Simulation summary

When Ta2V2CN3 (Fmm2) is calculated with PBE, the mass per unit volume is 10.72 g/cm³, the mean NN distance is 2.140 Å, the length of lattice vector a is 5.570 Å, the b lattice parameter is 5.799 Å, the c is 9.936 Å and the average distance between N and its 6 nearest neighbours is 2.171 Å.
When the (110) facet of zinc-blende BP (F-43m, #216) (11.3 Å thick layer) is calculated with r2SCAN+D4, the ionisation energy is 5.74 eV.